Simulation summary

r2SCAN ΔSCF run on amorphous form of InGaZnO4, In atom (with a share of the trapped electrons; neighbours O at 2.10, 2.13 and 2.14 Å; nearest metal In at 2.79 Å; 2.74 Å from the defect) at interstitial H (charge -1; as a hydroxyl; nearest metals Zn at 2.4 Å, Ga at 2.5 Å, Ga at 2.5 Å, In at 2.7 Å and Zn at 3.2 Å) (remark: not checked against measurements; a learned potential made the glass; metals trap two of the electrons, and in HSE06 such forms are almost never as stable as charge +1; includes a lasting rearrangement of the glass; without the cell's charged background, about 0.2 eV higher per unit of positive charge) finished: In 3d core-level binding energy shift relative to the In average in the defect-free film = -0.27 eV